Q: What does PBEsol give for MnFe2Co3 (space group P4/mmm) (-1.2% biaxial strain in the (110) plane)?
A: The theoretical band gap E_g is 0.0 eV.

Q: What does HSE06 give for Hg1 Sn1 Te4 Zn2 (space group C2/m)?
A: The theoretical band gap E_g is 0.0 eV.

Q: What does TM give for C1 Si1 Sn1 (space group Imm2)?
A: The theoretical band gap E_g is 0.0 eV.

Experiment gives unstrained In2Te3 (β, F-43m) a band gap of 1.02 eV (300 K, indirect, optical).
Task: estimate the HSE06+D3(BJ) result for Bi2Te3-type In2Te3 (space group R-3m) (+2.4% uniaxial strain along [0001], other dimensions held).
Answer: theoretical band gap E_g 0.0 eV